Within r²SCAN, MgTa2N4 (space group Fd-3m) is found to have a bulk modulus of 214 GPa. Pd5IrTe4 (space group C2) was studied in r²SCAN (remark: with spin-orbit coupling), where its energy above competing phases equals 51 meV/atom. Mg2Pt7Au (space group P4/mmm) was studied in r²SCAN, where its shear modulus equals 64 GPa and its Young's modulus equals 175 GPa. the (107) La2Ni5P5 surface (space group I4/mmm) (non-spin-polarized) was studied in r²SCAN (remark: perhaps lowered by a distortion), where its surface energy equals 1.04 J/m². Ru2TaSi (space group Fm-3m) was studied in r²SCAN, where its volume equals 14.2 Å³ per atom. Within r²SCAN, the (105) Sr10As2Se7 surface (space group C2/m) (remark: may be polar) is found to have a surface energy of 0.47 J/m². Within r²SCAN, AgCuU2V2O12 (space group P21/c) is found to have a volume of 17.0 Å³ per atom. An interstitial silver atom (Ag_i) in Li2PbCd13Se16 (space group I-42m) was studied in r²SCAN+rVV10, where its volume that one added Ag atom takes up equals 17.3 Å³ and its change of the cell's net moment with one Ag atom added equals 0.89 μB. Within r²SCAN, the (0001) Hf3TaWSi3N surface (space group P6322) is found to have a work function of 3.82 eV. the (021) fergusonite lanthanum niobate surface (space group C2/c) was studied in r²SCAN (remark: about 0.6 eV more on a face of like energy), where its semilocal ionisation energy equals 6.91 eV and its semilocal electron affinity equals 2.59 eV. Within r²SCAN, the (001) La2Ni2Ir surface (space group C2/m) (non-spin-polarized) is found to have a surface energy of 0.39 J/m². An interstitial hydrogen atom (H_i) in Ga3Si4S3 (space group P3m1) was studied in r²SCAN+rVV10, against HSE06's band edges, where its defect's donor level, below the conduction-band bottom equals 0.92 eV, its defect's acceptor level, above the valence-band top equals 0.34 eV, its defect's deepest level, from the nearer band edge equals 0.34 eV and its formation energy of interstitial H⁺ at the valence-band top equals 1.46 eV. Within r²SCAN, the (101) CaAlCrO4 surface (space group P-1) is found to have a surface energy of 1.24 J/m². Within HSE, RbSnBr2Cl (space group Pnma) is found to have a calculated band gap of 1.78 eV. HfZr2 (space group P6/mmm) was studied in r²SCAN, where its formation energy equals -0.03 eV per atom. Dy2Mg2NiCuBi4 (space group R3m) was studied in HSE06+D3, where its density equals 9.47 g/cm³ and its energy above competing phases equals 19 meV/atom. A neutral vacancy on the platinum sublattice (V_Pt) in Pt5Ga3 (space group Pmma) (in the platinum-rich limit) was studied in r²SCAN, where its formation energy equals 0.89 eV. Within GGA-PBEsol, MgAl2Si10O24 (space group P1) is found to have a density of 1.78 g/cm³ and an energy above competing phases of 83 meV/atom. CsRbSe2 (space group Pmc21) was studied in r²SCAN+rVV10, where its formation energy equals -1.14 eV per atom. LiAgSe (space group F-43m) was studied in HSE, where its calculated least direct gap equals 1.20 eV and its calculated band gap with spin-orbit coupling equals 1.11 eV. Within r²SCAN, Yb2HfTa2C5 (space group P2/m) is found to have a volume of 12.9 Å³ per atom. Within r²SCAN+D4, Zr3N2S2 (space group R-3m) is found to have a formation energy of -1.83 eV per atom. Ti4Au4C3 (space group P4/mmm) was studied in r²SCAN, where its bulk modulus equals 180 GPa. Within r²SCAN, the (10-10) Be4Si3BC3N surface (space group P3m1) (remark: may be polar) is found to have a surface energy of 2.48 J/m².